DFT results

InIrZrMg in #216, +3% strain applied along the [110] axis; HISS; calculated band gap 1.12 eV